Calculated properties

* a-InGaZnO4 at a low density of 4.75 g/cm³, In atom (bonded to 4 O and 1 H; to 5 O without the defect; 1.97 Å from the defect) at an O vacancy holding one H (charge +1; as H on metal; the missing O was bonded to 3 In; nearest metals In at 2.2 Å, In at 2.2 Å, In at 3.0 Å, Zn at 3.2 Å and In at 3.7 Å): r2SCAN (remark: such values missed their lab check, which had only other elements; a learned potential made the glass) quadrupole coupling constant C_Q of ¹¹⁵In 223 MHz, ηQ 0.65
* AlSb in F-43m, cubic, antiphase domain boundary on (110), in-plane biaxial strain of +2% (positive = tensile): r2SCAN expansion normal to the fault plane 0.053 Å
* unmodified molybdenum (110), ordered monolayer of the thiol C2H6S (R-SH → RS* + ½ H2, R = ethyl), areal density 4.77 nm⁻², 1-molecule supercell: optB88-vdW on rev-vdW-DF2 geometries (remark: not checked against measurements; noisy by about 0.05 eV) work function of the bare surface 4.85 eV
* amorphous In-Ga-O with In:Ga = 1:1, O atom (bonded to 2 In and 2 Ga; to 1 In and 2 Ga without the defect; 2.35 Å from the defect) at interstitial H (charge -1; as H on metal; nearest metals Ga at 1.7 Å, In at 2.0 Å, Ga at 3.3 Å, In at 3.3 Å and In at 3.4 Å): LAK on r2SCAN geometries (remark: such values missed their lab check; a learned potential made the glass; usually not the lowest form at this charge) ¹⁷O quadrupolar coupling constant C_Q 2.75 MHz
* N on O's site in amorphous In-Ga-Zn oxide (In:Ga:Zn = 3:1:1), mean over sites: HSE06 (remark: a learned potential made the glass; not checked against measurements, and a related check on crystals missed) reaction energy for filling the oxygen vacancy with ½N2 (charge state 0 → -1, Fermi level at the CBM, negative if favorable) 0.80 eV
* gas-phase ion-pair formation e⁻ + LaH(vinyl)2 → La(vinyl)2⁺ + H⁻ + e⁻: CCSD(T)//ωB97X-D3(BJ) (remark: not checked against measurements) thermodynamic threshold (T = 0 K) 7.05 eV
* Co(0001) (clean surface), B atom (in BCl; bonded to Cl, and to 3 Co of the surface) of reacted BCl3 (split into BCl (on Co) and 2 × Cl (on Co)), adsorption density 1.19 nm⁻²: r2SCAN ΔSCF on r2SCAN+rVV10 geometries (remark: not checked against measurements; other products may be lower) ΔEB(B 1s) relative to B bound to 3 Cl in BCl3(g), with the adsorbate-free work function φ added to the Fermi-referenced EB -5.90 eV, boron 1s chemical shift (initial-state part, relative to boron bonded to 3 Cl in BCl3 vapour, after adding the work function of the surface without adsorbates) -1.99 eV, relaxation contribution to the B 1s chemical shift relative to B bonded to 3 Cl in the free BCl3 molecule, after addition of the adsorbate-free substrate's work function -3.91 eV
* gaseous Ge(OAc)2: PBE0-D3(BJ) d_min(Ge-O), central atom to ligand 1.972 Å, longest Ge–O distance from central atom to ligand 2.213 Å, IAO partial charge of the central Ge atom 0.86 e, q(Ge) of the central atom from Bader analysis 1.35 e